According to AM05, NaAg₄Cl₅ (I4/mmm, no. 139) (remark: doubtful: it includes the strain energy of another functional's geometry) has an E_f of -0.61 eV atom⁻¹.

At the PBEsol level, Zr₃NbN₄ (Pmm2, no. 25) shows a density of states N(E) averaged over approximately EF ± 0.2 eV of 0.372 states/eV per atom.